| Compound | Symmetry | Functional | Remark | Result |
|---|---|---|---|---|
| Sr3Ta on amorphous Al2O3 | - | r2SCAN with HSE06 band edges | a learned potential made the glass; doubtful | hole barrier 4.97 eV |
| ZrNCl/MoTe2 heterobilayer | - | HSE06 with r2SCAN's spin-orbit shift | - | computed lower sheet's gap 1.37 eV; computed upper sheet's gap 2.88 eV |
| cubic AlP(100)/tetragonal LaCuOSe(102) heterojunction | - | r2SCAN+rVV10 with HSE06 band edges | - | valence offset (film less substrate) -0.382 eV; conduction offset (film less substrate) -0.741 eV |
| P21/m V2O5(001) on Pmn21 Ag3PS4(110) | - | r2SCAN+rVV10 with HSE06 band edges | - | valence offset (film less substrate) -2.23 eV; conduction offset (film less substrate) -1.69 eV |
| rhombohedral PtCoO2(01-12)/cubic GaN(110) junction | - | r2SCAN+rVV10 | - | shortest distance across 1.91 Å; interface dipole 0.323 eV |
| trigonal Si3N4(10-10)/monoclinic SrNb2O6(010) junction | - | r2SCAN+rVV10 | - | work of separation 1.75 J/m²; shortest distance across 1.63 Å; interface dipole 1.40 eV |
| Fm-3m Au(111) on R-3c IrF3(0001) | - | r2SCAN+rVV10 | - | shortest distance across 2.55 Å |
| orthorhombic PdSi(011)/cubic Al(100) junction | - | r2SCAN+rVV10 | - | work of separation 2.16 J/m²; shortest distance across 2.40 Å; contact potential 0.504 eV |
| monoclinic AlNbO4 | C2/m | r2SCAN | - | density 4.33 g/cm³; energy above competing phases -27 meV/atom; cohesive energy 6.66 eV/atom |
| Fm-3m KF(100) on 4H SiC(11-20) | - | r2SCAN+rVV10 | - | work of separation 1.05 J/m²; shortest distance across 1.74 Å; interface dipole -4.52 eV |
| MoSi2N4/MoTe2 heterobilayer | - | r2SCAN+rVV10 with HSE06 band edges | - | electron barrier from the lower sheet into the upper 0.0749 eV |
| trigonal HfSe2(0001) covered by cubic HfN(100) | - | r2SCAN+rVV10 with HSE06 band edges | this method failed a lab check: a barrier's change between two metals on one substrate | electron barrier 0.145 eV; hole barrier 0.854 eV |
| P2/c ScNbO4(010) on C2/c Ta2O5(110), fit 2 | - | r2SCAN+rVV10 | - | work of separation 1.34 J/m²; shortest distance across 1.99 Å; interface dipole 0.328 eV |
| tetragonal RuO2(100)/tetragonal ZnGeP2(110) junction | - | r2SCAN+rVV10 | this method failed a lab check: work of separation | work of separation 1.62 J/m² |
| interface of GaAs with Mg0.4375Zn0.5625Se on Ge(110) | - | HSE06 with spin–orbit coupling | this method failed a lab check: barrier for electrons | electron barrier from the first layer into the second 0.178 eV |
| cubic SrTiO3(100)/monoclinic Lu2Si2O7(110) junction | - | r2SCAN+rVV10 | - | work of separation 1.49 J/m²; shortest distance across 2.05 Å; interface dipole 0.0649 eV |